DFT results

Calculations on the reaction SiH4 → SiH3* + H* (dissociative adsorption) on clean tungsten (110) surface (1.13 nm² slab cell) with r2SCAN+rVV10 yield a Bader charge of the reacting W atom at the transition state of 0.14 e, a Bader charge of the reacting Si atom at the transition state of 1.44 e and a Bader charge of the reacting H atom at the transition state of -0.41 e.